Computed values

Q: What does BKS (force field) give for α-cristobalite SiO$_{2}$?
A: The energy relative to the P6222 structure is 45.38 meV/atom.